DFT results

Ti$_{2}$Ag$_{2}$Cu$_{2}$InAl [No. 115] was studied in PET-OMat-S (machine-learned potential), where its ΔH$_{f}$ equals -0.09 eV per atom.
LiLa2AuO2S2 [P-4m2] was studied in SevenNet-0 (machine-learned potential), where its ΔH$_{f}$ equals -2.18 eV per atom.
NaCaBN$_{2}$ [No. 119] was studied in PBEsol, where its ΔH$_{f}$ equals -0.92 eV per atom.
Cs$_{4}$H$_{4}$S$_{2}$TeSe [No. 8] was studied in BLYP (remark: doubtful: it includes the strain energy of another functional's geometry), where its ΔH$_{f}$ equals -0.75 eV per atom.